At the DD-PBE0 on HSE06 geometries level, $\mathrm{Al_{Hf}}$-$\mathrm{Zr_{Hf}}$ in monoclinic hafnium dioxide (charge 0, spin 1/2, about C1 symmetry, nucleus: O with 1 Al at 1.85 Å and 2 Hf at 2.04 to 2.13 Å, 2.65 Å from the atom with the most spin) (remark: a lower, rearranged state exists) shows a ¹⁷O Fermi contact term of -7.05 MHz, a ¹⁷O anisotropic HFCC A$_{aniso}$ (A∥ = A$_{iso}$ + 2A_aniso) of -6.69 MHz, a ¹⁷O NQCC of -1.08 MHz and a Voronoi spin population of the atom of 0.037 electrons.

At the hybrid DFT (HSE06) level, $\mathrm{Mg_{Al}}$-$\mathrm{N_{O}}$ in sapphire (aluminium oxide) (charge +1, spin 1/2, about C1 symmetry, nucleus: O with 4 Al at 1.84 to 2.01 Å, 2.59 Å from the atom with the most spin) shows a ¹⁷O Fermi contact term of -11.8 MHz, a ¹⁷O anisotropic HFCC A$_{aniso}$ (A∥ = A$_{iso}$ + 2A_aniso) of -6.91 MHz, a ¹⁷O NQCC of 2.26 MHz, an EFG asymmetry parameter η of 0.33, a Voronoi spin population of the atom of 0.037 electrons and an integrated s spin density inside the atomic PAW sphere of 0.002 electrons.

At the DD-PBE0 on HSE06 geometries level, $\mathrm{N_{O}}$-$\mathrm{Ta_{Zr}}$ in monoclinic zirconium oxide (P2$_{1}$/c) (charge -1, spin 1/2, on the O site with 4 Zr at a mean 2.21 Å, about C1 symmetry, nucleus: O with 3 Zr at 2.15 to 2.28 Å and 1 Ta at 2.26 Å, 2.26 Å from the atom with the most spin) shows a ¹⁷O Fermi contact term of 0.35 MHz, a ¹⁷O anisotropic HFCC A$_{aniso}$ (A∥ = A$_{iso}$ + 2A_aniso) of -3.15 MHz, a ¹⁷O NQCC of 0.81 MHz and a Voronoi spin population of the atom of 0.030 electrons.